Simulation summary

- Hg₃Na₂S₄ (Pbca): r2SCAN density 5.96 g/cm³, energy above competing phases -1 meV/atom, cohesive energy 2.33 eV/atom
- As₆Hg₅In₅Se₄ (P4̄m2): PBE density 6.47 g/cm³, energy above competing phases 53 meV/atom, cohesive energy 2.22 eV/atom, states at Fermi level 0.24 per eV per atom
- LiAlF4 (P21/c): r2SCAN density 3.15 g/cm³, energy above competing phases 9 meV/atom
- La₂PdRu (Amm2): r2SCAN density 8.25 g/cm³, energy above competing phases 28 meV/atom, cohesive energy 5.08 eV/atom, states at Fermi level 0.43 per eV per atom
- KS₂Sc (R3̄m): PBE density 2.64 g/cm³, cohesive energy 4.55 eV/atom
- SeTaTe (R3m): optB86b-vdW density 8.78 g/cm³, energy above competing phases 32 meV/atom, states at Fermi level 0.98 per eV per atom
- CoPt₃Sb₈ (R3̄): r2SCAN density 10.08 g/cm³, energy above competing phases 38 meV/atom, cohesive energy 3.90 eV/atom, states at Fermi level 0.30 per eV per atom
- Pt6In4B (R-3m): r2SCAN density 13.56 g/cm³, energy above competing phases 11 meV/atom, cohesive energy 5.06 eV/atom, states at Fermi level 0.33 per eV per atom
- GeLaRu (P4/nmm): r²SCAN+rVV10 density 7.93 g/cm³, energy above competing phases -19 meV/atom, cohesive energy 5.74 eV/atom, states at Fermi level 0.79 per eV per atom
- CsLaOs₄P₄ (P4/mmm): PBE density 9.20 g/cm³, energy above competing phases -1 meV/atom, cohesive energy 5.84 eV/atom, states at Fermi level 0.41 per eV per atom
- BaOs₂PSi (I4mm): PBE density 9.43 g/cm³, energy above competing phases 47 meV/atom, cohesive energy 5.88 eV/atom, states at Fermi level 0.45 per eV per atom
- ordered Ba₀.₅Sr₀.₅Al₃ (Pmma): r2SCAN density 3.20 g/cm³, energy above competing phases 32 meV/atom, cohesive energy 3.43 eV/atom, states at Fermi level 0.36 per eV per atom